Simulation summary

- ordered Na₀.₅Li₀.₅TaSe₂ in No. 164: DFT-r2SCAN electrons per atom (filled shells, Ta 5d) 4.1, band centre from the valence band top (filled shells, Ta 5d) -3.24 eV, electrons per atom (filled shells, Se 4p) 4.6, band centre from the valence band top (filled shells, Se 4p) -4.49 eV
- Ca₂K₃PaSe₆ in No. 12: r²SCAN+rVV10 electrons per atom (filled shells, K 3p) 6.0, band centre from the valence band top (filled shells, K 3p) -12.71 eV, electrons per atom (filled shells, Pa 6d) 2.8, electrons per atom (filled shells, Pa 5f) 1.7, band centre from the valence band top (filled shells, Pa 5f) -0.54 eV, electrons per atom (filled shells, Se 4p) 5.0
- AlMoTiV in No. 216: DFT-r2SCAN electrons per atom (filled shells, Ti 3d) 2.9, band centre from the Fermi level (filled shells, Ti 3d) -1.94 eV, electrons per atom (filled shells, V 3d) 3.9, band centre from the Fermi level (filled shells, V 3d) -1.78 eV, electrons per atom (filled shells, Mo 4d) 5.4, band centre from the Fermi level (filled shells, Mo 4d) -2.28 eV
- AgCuHf in No. 129: DFT-r2SCAN electrons per atom (filled shells, Hf 5d) 3.3, band centre from the Fermi level (filled shells, Hf 5d) -2.72 eV, electrons per atom (filled shells, Cu 3d) 9.6, band centre from the Fermi level (filled shells, Cu 3d) -3.93 eV, electrons per atom (filled shells, Ag 4d) 9.7, band centre from the Fermi level (filled shells, Ag 4d) -5.84 eV